Computed values

## SnPb₅S₄Se₂ (P3̄m1), (112̄0) in-plane biaxial strain of +2.4%, no out-of-plane cell relaxation
r2SCAN results
nearest-neighbor distance averaged over all atoms: 3.031 angstrom
shortest Se–neighbor distance in the first coordination shell: 3.104 angstrom
longest Se–X distance (X = first-shell neighbor): 3.133 angstrom

## L12 Pt₃Ni (Pm3̄m)
r2SCAN results
nearest-neighbor distance averaged over all atoms: 2.724 angstrom
unit-cell parameter a: 3.852 angstrom
mean bond length between the Ni site and its 12 nearest neighbours: 2.724 angstrom

## HfSnK₂Se₄ (P2/m), under +1.12% shear between [100] and [010]
r2SCAN results
nearest-neighbor distance averaged over all atoms: 2.875 angstrom
shortest Hf–neighbor distance in the first coordination shell: 2.667 angstrom
longest Hf–X distance (X = first-shell neighbor): 2.756 angstrom

## LuScNb2O8 (Cm), on the lattice of LuAlNb2O8
HSE06 results
nearest-neighbor distance averaged over all atoms: 1.908 angstrom
mean bond length between the Sc site and its 6 nearest neighbours: 2.081 angstrom